DFT results

Formula, Case, Method, Remark, Result
gaseous AlHCl2⁺, "doublet, cation of: dichlorohydridoaluminium", ωB97X-D3(BJ), -, Hirshfeld charge on the Al atom 0.80 e; Hirshfeld charge on the H atom 0.20 e; Hirshfeld charge on each Cl atom 0.00 e; Hirshfeld spin population on the Al atom 0.16; Hirshfeld spin population on the H atom 0.69; Hirshfeld spin population on each Cl atom 0.08
substitutional Au on the Ru site in amorphous Ru₃₇Ta₃₇N₂₆, mean over sites, PBEsol on r2SCAN geometries, not checked against measurements; a learned potential made the glass; only 2 sites gave a value; sites were chosen for an easy hop of the host's atom, binding energy to a neighbouring Ru vacancy (positive if they attract) -0.03 eV
CH₂C on a tetragonal MoSi₂(110) surface terminated by both Mo and Si atoms, -, rev-vdW-DF2, this method missed its lab check, formation energy (against CH4(g) and H2(g)) 1.50 eV
an adatom of H on free-standing monolayer WS2 (2H) under 2% biaxial tension, -, HSE06, -, most stable charge with Fermi level in mid gap 1 e; highest stable charge 1 e; lowest stable charge 0.00 e
amorphous HfSiO₄ network, "reaction Si-O + H2O → Si-OH + H-O of one molecule with one Si-O bond, at one 1.68 Å bond picked for a low product, with the attacked Si bonded to 4 O, and the leaving O to 2 Si at an angle of 130° to the bond", r2SCAN on r2SCAN+rVV10 geometries, the same calculation in r2SCAN+rVV10 missed its lab check on reaction energies; a learned potential made the glass; other bonds change too; the search is unsure in glasses with a metal, "reaction energy (from the free gas and the empty glass, negative if favourable) -0.77 eV"
an isolated pair of neutral Cu and W atoms, "lowest electronic state found, relative to the separate atoms", scalar-relativistic PBE0, not checked against measurements, interaction energy (0.35 Å apart) 7591.4 eV; interaction energy (0.4 Å apart) 5110.5 eV; interaction energy (0.45 Å apart) 3565.8 eV; interaction energy (0.5 Å apart) 2556.2 eV; interaction energy (0.6 Å apart) 1363.4 eV; interaction energy (0.7 Å apart) 737.1 eV
Si-I, "Ti substitutional (Ti_Si), neutral, 1e20 defects/cm³, 300 K, relaxation-time approximation", PBEsol (partly with r2SCAN force constants) + T-matrix and Boltzmann transport, "the same calculation in r2SCAN missed its lab check; from a small supercell, whose images affect the defect strongly", phonon frequency (below which 50% of the heat is carried) 1.4 THz; phonon mean free path (below which 50% of the heat is carried) 1000 nm
gaseous GaCl2(dmp), name: dichloro(3-dimethylaminopropyl)gallium, r2SCAN-D4//ωB97X-D3(BJ), not checked against measurements, vertical ionization energy 8.97 eV; adiabatic ionization energy 8.27 eV; adiabatic electron affinity (the anion is rearranged) 0.23 eV; anion vertical detachment energy (the anion is rearranged) 2.37 eV
the gas-phase dissociative electron attachment e⁻ + Si(CF3)Cl → SiCl + CF3⁻, -, CCSD(T)//ωB97X-D3(BJ), not checked against measurements, thermochemical threshold energy at 0 K 1.18 eV
S at the asymmetric 52.2° grain boundary (3 4̄ 0)/(2 1̄1 10) (Σ75) in fcc Cu, "lowest arrangement found, 2.09 solute atoms per nm²", LAK + Landauer transport, the same calculation in r2SCAN missed its lab check on pure metals' clean boundaries; the solute changed the boundary's structure, specific resistance added to the clean boundary's 0.232 fΩ m²; specific resistance 0.434 fΩ m²; mean electron reflection probability 33.6 %; Landauer conductance per area 0.7746 ×10¹⁵ S/m²
anatase cell of 16 TiO₂ units in which scandium replaces 2 of the titanium atoms and 1 oxygen atom is missing, "lowest arrangement found, stress-free, space group Pm, the ideal anatase cell's axes a ≤ b, single domain at 0 K and fixed strain", GGA-PBEsol, the same calculation in r2SCAN+rVV10 missed its lab check, mean static permittivity 50.2; static permittivity along a 59.3; static permittivity along b 67.3; static permittivity along c 23.9
aqueous cleavage of the Si-Si bond of SiF-Si under the dimer of a nine-atom cage cut from Si(100) and capped with H (a cluster model of silicon) by F⁻, "3 further explicit waters, etchant at 1 mol/L, associative path", r2SCAN-D4/SMD//B3LYP-D4, "this method missed its lab check; rough, as its top isn't a saddle", "Gibbs energy barrier at 25 °C (largest rise from the reactants or any minimum reached first) 65.0 kJ/mol; log10 of the Eyring rate per bond in s⁻¹ (25 °C, 1 mol/L of etchant) 1.4"